1. an isolated pair of neutral Mn and W atoms, lowest electronic state found, spin-unrestricted: scalar-relativistic r2SCAN number of unpaired electrons (nα − nβ) at r = 0.7 Å 3, number of unpaired electrons (nα − nβ) at r = 0.8 Å 1, number of unpaired electrons (nα − nβ) at r = 0.9 Å 1, number of unpaired electrons (nα − nβ) at r = 1 Å 1, number of unpaired electrons (nα − nβ) at r = 1.1 Å 1, number of unpaired electrons (nα − nβ) at r = 1.2 Å 1
2. neutral Tc atom interacting with a neutral Ag atom in vacuum, spin-polarized (unrestricted), lowest state found: scalar-relativistic r2SCAN number of unpaired electrons (nα − nβ) at r = 1.4 Å 2, number of unpaired electrons (nα − nβ) at r = 1.5 Å 4, number of unpaired electrons (nα − nβ) at r = 1.6 Å 4, number of unpaired electrons (nα − nβ) at r = 1.8 Å 4, number of unpaired electrons (nα − nβ) at r = 2 Å 4, number of unpaired electrons (nα − nβ) at r = 2.2 Å 4
3. an isolated pair of neutral V and In atoms, lowest electronic state found, spin-unrestricted: scalar-relativistic MP2 (remark: less sure, as one determinant describes the pair poorly; unlike r2SCAN's) number of unpaired electrons (nα − nβ) at r = 1.6 Å 6
4. neutral Br atom interacting with a neutral Te atom in vacuum, spin-polarized (unrestricted), lowest state found: scalar-relativistic r2SCAN number of unpaired electrons (nα − nβ) at r = 0.3 Å 3, number of unpaired electrons (nα − nβ) at r = 0.35 Å 3, number of unpaired electrons (nα − nβ) at r = 0.4 Å 3, number of unpaired electrons (nα − nβ) at r = 0.45 Å 3, number of unpaired electrons (nα − nβ) at r = 0.5 Å 5, number of unpaired electrons (nα − nβ) at r = 0.6 Å 5